* ZnCl2 (space group Pna21, no. 33), (100) slab, 12.8-Å-thick slab: PET-MAD-S 1.6 (machine-learned potential) specific surface energy 0.34 J m-2
* chalcopyrite CuGaSe2 (space group I-42d, no. 122), (110) slab, 8.0-Å-thick slab: DFT (PBE) specific surface energy 0.33 J m-2